Sr4Ag2O (I4/mmm) | r2SCAN | theoretical bandgap: 0.00 eV
Sc2TlIO8 (Cmmm) | HSE06 | theoretical bandgap: 2.97 eV
CsCaPO4 (P21/m) | HSE06 | theoretical bandgap: 6.66 eV
MgS (P63/m) | HSE06 | theoretical bandgap: 4.67 eV
spherocobaltite (CoCO3) | GW (G₀W₀@r²SCAN) | theoretical bandgap: 4.10 eV
C12H16N3O2 (C2/c) | HSE06 | theoretical bandgap: 2.56 eV
CrTeI (Pmmn) | HSE06 | theoretical bandgap: 0.00 eV
NbCo2B2 (Cmc21) | r2SCAN | theoretical bandgap: 0.00 eV
ordered GaSb0.125As0.875 (F-43m) | GW (G₀W₀@r²SCAN) | theoretical bandgap: 0.97 eV
ordered KNa0.5Li0.5S (Ibam) | HSE06 | theoretical bandgap: 3.81 eV
NiCa2SbO6 (P21/m) | HSE06 | theoretical bandgap: 0.76 eV
CrGeAsO (Pmc21) | HSE06 | theoretical bandgap: 0.00 eV
C10H8MnO6 (C2/c) | HSE06 | theoretical bandgap: 3.34 eV
NiBa4O6 (R-3c) | HSE06 | theoretical bandgap: 2.51 eV
AlCaNaSi2O7 (Cmm2) | HSE06 | theoretical bandgap: 6.46 eV
SnPbO4 (Cmmm) | HSE06 | theoretical bandgap: 1.21 eV
2H-VSe2 (P63/mmc) | HSE06 | theoretical bandgap: 0.66 eV
IrSrCl6 (C2/c) | r²SCAN+rVV10 | theoretical bandgap: 0.00 eV
K2GeAs2 (Ibam) | GW (G₀W₀@r²SCAN) | theoretical bandgap: 1.97 eV
C34H30O8 (P-1) | HSE06 | theoretical bandgap: 2.90 eV
RuSn (Pm-3m) | HSE06 | theoretical bandgap: 0.00 eV
NiCo (P-6m2) | r2SCAN | theoretical bandgap: 0.00 eV
InLiKBr3 (P21/m) | HSE06 | theoretical bandgap: 3.77 eV
CsCmTe4 (P4/nbm) | HSE06 | theoretical bandgap: 0.82 eV